Calculated properties

With r2SCAN meta-GGA, we obtain for a neutral missing tantalum atom in SnNbTa (space group I4mm, tetragonal) (27-atom cell) an average outward relaxation of the first-neighbor shell around the defect of -0.005 Å and a maximum host-atom displacement of 0.083 Å.

Calculations on neutral gallium on the ruthenium site in GaCoRuTa (space group F-43m, cubic) (32-atom cell) with r2SCAN meta-GGA yield an average outward relaxation of the first-neighbor shell around the defect of 0.032 Å and a maximum host-atom displacement of 0.033 Å.

Calculations on a neutral missing nickel atom (next to 5 Ni and 7 Pt) in Ni5Pt7 (space group P2/m, monoclinic) (24-atom cell) with r2SCAN meta-GGA yield an average outward relaxation of the first-neighbor shell around the defect of -0.019 Å and a maximum host-atom displacement of 0.081 Å.

Calculations on a neutral missing antimony atom in ScSrSb (space group I4/mmm, tetragonal) (30-atom cell) with r2SCAN meta-GGA yield an average outward relaxation of the first-neighbor shell around the defect of 0.001 Å and a maximum host-atom displacement of 0.066 Å.

With r2SCAN meta-GGA, we obtain for a neutral missing potassium atom (site 1 of 2) in NbTiK2O6 (space group P4mm, tetragonal) (30-atom cell) an average outward relaxation of the first-neighbor shell around the defect of 0.018 Å and a maximum host-atom displacement of 0.104 Å.

With DFT (PBEsol), we obtain for a neutral single vacancy in Si-III (32-atom cell) an average outward relaxation of the first-neighbor shell around the defect of -0.409 Å and a maximum host-atom displacement of 1.127 Å.

With r2SCAN meta-GGA, we obtain for neutral hafnium on the copper site (13-fold site) in Cu3Hf5 (space group P4/mmm, tetragonal) (32-atom cell) an average outward relaxation of the first-neighbor shell around the defect of 0.048 Å and a maximum host-atom displacement of 0.232 Å.

Calculations on a neutral Pd vacancy (site 3 of 4) in NbCr2Pd9 (space group P4/mmm) (48-atom cell) with r2SCAN meta-GGA yield an average outward relaxation of the first-neighbor shell around the defect of -0.031 Å and a maximum host-atom displacement of 0.059 Å.

With r2SCAN meta-GGA, we obtain for neutral magnesium on the nickel site in Al8Ni4Mg (space group C2/m, monoclinic) (26-atom cell) an average outward relaxation of the first-neighbor shell around the defect of 0.084 Å and a maximum host-atom displacement of 0.134 Å.

Calculations on a neutral missing nitrogen atom (site 1 of 6) in GaIn5N6 (space group Cm, monoclinic) (36-atom cell) with r2SCAN meta-GGA yield an average outward relaxation of the first-neighbor shell around the defect of -0.075 Å and a maximum host-atom displacement of 0.086 Å.

Calculations on a neutral missing silver atom in AgAu3 (space group Cmmm, orthorhombic) (32-atom cell) with r2SCAN meta-GGA yield an average outward relaxation of the first-neighbor shell around the defect of -0.044 Å and a maximum host-atom displacement of 0.079 Å.

With HSE06 hybrid DFT, we obtain for a neutral O vacancy (next to 4 Y) in Y6IrO12 (space group R-3) (38-atom cell) an average outward relaxation of the first-neighbor shell around the defect of 0.223 Å and a maximum host-atom displacement of 0.343 Å.

Calculations on a neutral Sc vacancy (next to 12 Sc) in YSc4 (space group I4/mmm) (25-atom cell) with r2SCAN meta-GGA yield an average outward relaxation of the first-neighbor shell around the defect of 0.013 Å and a maximum host-atom displacement of 0.126 Å.

Calculations on a neutral N vacancy (site 1 of 5) in In4AlN5 (space group Cm) (30-atom cell) with r2SCAN meta-GGA (remark: doubtful: the result may have an error that comes from the set-up or the analysis) yield an average outward relaxation of the first-neighbor shell around the defect of 0.277 Å.

Calculations on neutral zirconium on the hafnium site (site 1 of 3) in ZrHf3S6Se2 (space group Pm, monoclinic) (24-atom cell) with r2SCAN+D3(BJ) yield an average outward relaxation of the first-neighbor shell around the defect of 0.018 Å and a maximum host-atom displacement of 0.023 Å.

Calculations on a neutral missing palladium atom (site 1 of 4) in In2Pd9La (space group P4/mmm, tetragonal) (24-atom cell) with r2SCAN meta-GGA yield an average outward relaxation of the first-neighbor shell around the defect of -0.004 Å and a maximum host-atom displacement of 0.026 Å.

With DFT (PBEsol), we obtain for a neutral missing tellurium atom in Zn2HgSeTe2 (space group I-4m2, tetragonal) (30-atom cell) an average outward relaxation of the first-neighbor shell around the defect of -0.244 Å and a maximum host-atom displacement of 0.956 Å.

Calculations on neutral gallium on the indium site (next to 1 As and 3 N) in GaInNAs (space group Cm, monoclinic) (32-atom cell) with r2SCAN meta-GGA yield an average outward relaxation of the first-neighbor shell around the defect of -0.153 Å and a maximum host-atom displacement of 0.189 Å.

With r2SCAN meta-GGA, we obtain for a neutral Al-on-P antisite (next to 4 Al) in GaAl5N4P2 (space group P3m1) (36-atom cell) an average outward relaxation of the first-neighbor shell around the defect of 0.157 Å and a maximum host-atom displacement of 0.689 Å.

With r2SCAN meta-GGA, we obtain for a neutral missing sulfur atom (next to 1 Bi and 5 Sr) in BiSr3S4 (space group I4/mmm, tetragonal) (32-atom cell) an average outward relaxation of the first-neighbor shell around the defect of -0.345 Å and a maximum host-atom displacement of 2.372 Å.

With r2SCAN meta-GGA, we obtain for a neutral missing lanthanum atom in TiLaO3 (space group P-1, triclinic) (30-atom cell) an average outward relaxation of the first-neighbor shell around the defect of 0.143 Å and a maximum host-atom displacement of 0.300 Å.

With DFT (PBEsol), we obtain for a neutral missing tungsten atom (4-fold site) in W2NdKO8 (space group C2/m, monoclinic) (24-atom cell) an average outward relaxation of the first-neighbor shell around the defect of -0.611 Å and a maximum host-atom displacement of 1.311 Å.

With r2SCAN meta-GGA, we obtain for neutral selenium on the carbon site in AlHf4C2Se (space group P-6m2, hexagonal) (32-atom cell) an average outward relaxation of the first-neighbor shell around the defect of 0.211 Å and a maximum host-atom displacement of 0.217 Å.

Calculations on neutral gallium on the aluminum site (next to 2 As and 2 P) in Al4GaP2As3 (space group I-4m2, tetragonal) (50-atom cell) with HSE06 hybrid DFT yield an average outward relaxation of the first-neighbor shell around the defect of 0.003 Å and a maximum host-atom displacement of 0.006 Å.